compound & theory & remark & result \\
\hline
Li(111) on top of HfS$_{2}$(0001) & r2SCAN+rVV10 & - & shortest distance across 2.31 Å; interface dipole -2.27 eV \\
Sb$_{2}$Te(0001) on top of CuGaTe$_{2}$(110) & r2SCAN+rVV10 & this method failed a lab check: work of separation & work of separation 0.18 J/m² \\
HfO$_{2}$(010) [Pbca] on top of TaC(100) & r2SCAN+rVV10 & this method missed its lab check & static permittivity of the film along the normal 22.7 \\
PtGe$_{2}$(110) on top of ferroelectric orthorhombic ZrO$_{2}$(110) & r2SCAN+rVV10 & - & shortest distance across 1.89 Å; interface dipole 1.35 eV \\
a-Al$_{2}$O$_{3}$ with a crystalline MoWN$_{2}$ overlayer, with 4.5 interfacial O atoms per nm² & r2SCAN & a learned potential made the glass & work function of the parted electrode 5.716 eV \\
Ba$_{3}$As$_{14}$(010) on top of SnO$_{2}$(110) & r2SCAN+rVV10 & - & work of separation 1.17 J/m²; shortest distance across 2.46 Å; interface dipole -1.35 eV \\
I-42m Ag2BaGeS4(110) on P-3m1 HfS2(0001) & r2SCAN+rVV10 & - & work of separation 0.38 J/m²; shortest distance across 2.47 Å; interface dipole -0.63 eV \\
Ni$_{3}$Si contact to H-terminated diamond(110) & r2SCAN & - & interface energy 1.11 J/m² \\
bilayer with MoSeTe on top of ZrSeS & HSE06 with r2SCAN's spin-orbit shift & unreliable, as it has next to no gap & theoretical lower sheet's gap 1.376 eV; theoretical upper sheet's gap 1.592 eV \\
amorphous SiO$_{2}$/largely crystalline HfO$_{2}$ with an oxide layer whose cations are 50% Ce and 50% Ti & r2SCAN with HSE06's opening & a learned potential made the glass & theoretical slab gap 2.672 eV \\
Pm-3m NdCd(110) on C2/m Nb2Se(100) & r2SCAN+rVV10 & - & work of separation 1.92 J/m²; shortest distance across 2.93 Å; contact potential -0.45 eV \\
Cu(111) on YTaO4(010) (M′-fergusonite structure) & r2SCAN+rVV10 & - & spacing 2.17 Å \\
CoB(210) on top of Pb$_{2}$ZrTiO$_{6}$(110) [perovskite (100)] & r2SCAN+rVV10 & - & shortest distance across 1.96 Å; interface dipole 1.33 eV \\
Au(001) on ZrO2(210) (polar orthorhombic hafnia structure) & r2SCAN+rVV10 & - & spacing 2.04 Å \\
MoNi$_{3}$ contact to Ge(100) & r2SCAN & - & interface energy 0.59 J/m² \\
a-HfSiO$_{4}$ with a crystalline IrRu overlayer & r2SCAN & a learned potential made the glass; this method failed its lab check & effective work function 5.166 eV \\
rhombohedral BaTiO$_{3}$(11$\bar{2}$0) on top of InGaAs$_{2}$(100) [zincblende (110)] & r2SCAN+rVV10 & - & work of separation 1.08 J/m²; shortest distance across 1.97 Å; interface dipole -2.18 eV \\
AlAsSb (68.75% Sb)/InAs heterostructure on InP(001) & HSE06 + SOC & - & electron barrier from the first layer into the second -1.070 eV; hole barrier from the first layer into the second 0.065 eV; theoretical first layer's gap 1.324 eV; theoretical second layer's gap 0.319 eV \\
a-ZrO$_{2}$ with a Cd$_{3}$Co overlayer & r2SCAN & a learned potential made the glass & work function of the parted electrode 3.870 eV; unrelaxed work of separation 0.581 J/m² \\
PbO(100) on top of CdCN$_{2}$(01$\bar{1}$2) & r2SCAN+rVV10 with HSE06 band edges & - & valence offset (film less substrate) 0.06 eV; conduction offset (film less substrate) -0.64 eV \\
CoAl(110)–LaScO$_{3}$(100) interface & r2SCAN+rVV10 & this method failed a lab check: a work of adhesion's change between two substrates & work of separation 1.48 J/m²; work of adhesion (at most twice the metal's surface energy) 1.48 J/m²; contact angle 117 degrees \\
Fe(110)–IrSi(011) interface & r2SCAN+rVV10 & - & work of separation 4.06 J/m²; work of adhesion (at most twice the metal's surface energy) 4.06 J/m²; contact angle 65 degrees; spacing 1.78 Å \\
CdTe(110) on top of MnF$_{2}$(100) & r2SCAN+rVV10 with HSE06 band edges & - & valence offset (film less substrate) 1.77 eV; conduction offset (film less substrate) -1.75 eV \\
LaSn$_{3}$(100) on top of WN(0001) & r2SCAN+rVV10 & - & work of separation 3.62 J/m²; shortest distance across 2.72 Å; contact potential -0.82 eV \\
ErMg(110) on top of AlSb(110) & r2SCAN+rVV10 & this method failed a lab check: work of separation & work of separation 1.72 J/m² \\
Pb contact to InGaAs$_{2}$(001) & r2SCAN with HSE06 band edges & this method failed a lab check: a barrier's change between two contacts on one III–V crystal; this method failed a lab check: a barrier's change between two nitrides or other such compounds on Si or Ge & electron barrier 0.12 eV; hole barrier 0.40 eV \\
cubic HfO$_{2}$(110) contacted by TiW(110) [bcc (110)] & r2SCAN+rVV10 with HSE06 band edges & this method failed a lab check: a barrier's change between two metals on one substrate & electron barrier 0.84 eV; hole barrier 4.59 eV \\
Nb$_{2}$AlC contact to diamond(100) & r2SCAN & - & interface energy 2.71 J/m² \\
F-43m ZnS(110) on R-3m RbLuS2(0001) & r2SCAN+rVV10 with HSE06 band edges & - & valence offset (film less substrate) -3.22 eV; conduction offset (film less substrate) -3.05 eV \\
TaN contact to H-terminated diamond(110) & r2SCAN with HSE06 band edges & this method failed its lab check & electron barrier 4.95 eV; hole barrier 0.35 eV \\
MgSe(100) on top of SnO$_{2}$(100) & r2SCAN+rVV10 with HSE06 band edges & - & valence offset (film less substrate) 2.91 eV; conduction offset (film less substrate) 2.59 eV \\
ZrAg contact to c-BN(110) & r2SCAN with HSE06 band edges & this method failed its lab check & electron barrier 3.13 eV; hole barrier 2.65 eV \\